DFT results

formula	symmetry	system	theory	remark	result
Ge(110):F with one F per top Ge	-	etch step (*Ge)GeF3 + Br2(g) → *GeBr + GeBrF3(g) (Br2 breaking the last Ge-Ge back bond; once the site has reacted with 2 F2), 1.36 nm² cell	r2SCAN+rVV10	not checked against measurements	ΔE (separated reactants → separated products) -2.07 eV
RuSi	Pm-3m	in shear on (001) along [100], other stresses relaxed	PBEsol	past the first instability in r2SCAN	shear component of the Cauchy stress at an imposed shear strain of 14% 14.5 GPa; shear component of the Cauchy stress at an imposed shear strain of 17.5% 18.2 GPa; shear component of the Cauchy stress at an imposed shear strain of 21% 21.3 GPa; shear component of the Cauchy stress at an imposed shear strain of 24.5% 23.8 GPa; shear component of the Cauchy stress at an imposed shear strain of 28% 25.5 GPa; shear component of the Cauchy stress at an imposed shear strain of 31.5% 26.0 GPa
amorphous SiO2 with 4.1 OH per nm²	-	reaction O-H* + O-Cu(acac)* → (O)2Cu* + Hacac (later ligand exchange; following O-H* + Cu(acac)2 → O-Cu(acac)* + Hacac; the grafted Cu is bonded to one O and one OH of the surface), 1.45 nm² cell	transition-state theory on r2SCAN+rVV10	this method missed its lab check on barriers; may be largely strain; one patch of a glass that a learned potential made; the products lie above the transition state	log10(k/s⁻¹) at 100 °C 2.3; log10(k/s⁻¹) at 200 °C 4.4; log10(k/s⁻¹) at 300 °C 5.7; log10(k/s⁻¹) at 400 °C 6.6
3C-SiC (space group F-43m) doped with 1.5×10²¹ cm⁻³ Tl occupying 3.12% of the C sites	-	periodic array of neutral dopants, at the undoped r2SCAN lattice, no spin-orbit coupling	r²SCAN	not checked against measurements	computed band-centre energy of the second-lowest majority-spin gap-state band, referenced to the VBM 1.68 eV; computed lower band edge of the next-to-lowest majority-spin impurity band in the gap, above E$_{V}$ 1.54 eV; computed upper band edge of the second-lowest majority-spin defect band in the gap, relative to the valence band top 1.92 eV; band filling of the second-lowest majority-channel impurity band inside the gap 100 %; Tl projection of the second majority-spin impurity band up from the bottom of the gap 30 %; proportion of the second-lowest in-gap impurity band localised on the neighbours of Tl (majority spin) 24 %
the gas-phase dissociation SbH2(NHtBu) → SbH(NHtBu) + H	-	-	ωB97M-V//ωB97X-D3(BJ)	not checked against measurements	bond dissociation energy at 0 K 2.64 eV
amorphous In-Ga-Zn oxide (In:Ga:Zn = 10:1:1)	-	O atom (bonded to 3 In and 1 Ga; 3.50 Å from the defect) at an O vacancy holding two H (charge 0; as two H on metals; the missing O was bonded to 2 Ga and 1 Zn; nearest metals Ga at 1.6 Å, Ga at 2.1 Å, Zn at 2.1 Å, Ga at 3.2 Å and In at 3.5 Å)	HSE06 on r2SCAN geometries	such values missed their lab check; a learned potential made the glass; includes a lasting rearrangement of the glass	C_Q(¹⁷O) -2.78 MHz
β-Si$_{3}$N$_{4}$(0001) with NH$_{2}$ and NH coverages of 6.0 and 6.0 nm⁻²	-	band of the bend of NH bonded to two Si (the higher in wavenumber of 2 such; 3 modes per cell) at the reacting site before the step N-H* + HfBr4 → N-HfBr3* + HBr, 1.5 nm² cell	rev-vdW-DF2	such values missed their lab check in r2SCAN+rVV10	intensity-weighted mean harmonic frequency 1193 1/cm
sinoite (Si$_{2}$ON$_{2}$)	-	point defect B$_{O}$	DD-RSH-CAM	-	r$_{min}$(B–Si), charge state q = -3 1.83 Å; B off-site displacement, q = -3 0.69 Å